Calculated properties

compound & space group & system & method & remark & result \\
\hline
monoclinic HfO2 & P21/c & Ba on Hf's site next to W on Hf's site, in its lowest form at each charge & r2SCAN meta-GGA & the supercell may bias an open shell's anisotropy; not checked against measurements & slope of the formation energy with tensile biaxial strain in the (001) plane (charge -2, Fermi level at the valence band top) -347 meV/%; slope of the formation energy with tensile strain under uniaxial stress along [100] (charge -2, Fermi level at the valence band top) -191 meV/% \\
corundum (Al$_{2}$O$_{3}$) & - & Si-C pair (Si$_{\mathrm{Al}}$–C$_{\mathrm{O}}$), in its lowest form at each charge & r2SCAN meta-GGA & the supercell may bias an open shell's anisotropy; not checked against measurements & slope of the formation energy with tensile biaxial strain in the (001) plane (charge +1, Fermi level at the valence band top) 35 meV/%; slope of the formation energy with tensile strain under uniaxial stress along [100] (charge +1, Fermi level at the valence band top, minimum over orientations) -11 meV/%; slope of the formation energy with tensile strain under uniaxial stress along [100] (charge +1, Fermi level at the valence band top, maximum over orientations) 33 meV/% \\